Within r²SCAN+rVV10, CsSbTe2 [R-3m] is found to have an average volume per atom of 39 A^3/atom.

Within r²SCAN, Mg2CdZn2S5 [I-4m2] is found to have a computed bandgap energy of 2.8 eV.

Bi₃Sr₆O₂ [No. 139] was studied in r²SCAN+rVV10, where its Wulff shape elongation equals 1, its flatness of the equilibrium crystal shape equals 1.486, its percentage area of the main crystallographic form in the equilibrium habit equals 38 %, its ⟨γ⟩_Wulff equals 0.59 J m-2, its formation energy of a 5 nm nanoparticle equals -1.626 eV/atom and its sphericity of the Wulff shape equals 0.89.

TiZr₃Ba₄O₁₂ [No. 123] was studied in r²SCAN, where its average volume per atom equals 14 A^3/atom.

Within r²SCAN, TaTi₅C₅ [No. 12] is found to have a formation energy of -0.9 eV/atom.

Within r²SCAN+rVV10, FeZrP (112) [No. 62] is found to have a work function Φ of 4.0 eV.

Within r²SCAN, GaNi₄Ge [No. 63] is found to have a magnetic moment of 0.0 μB/atom.

C54 TiGe2 [Fddd] was studied in PBEsol, where its bulk modulus K equals 126 GPa.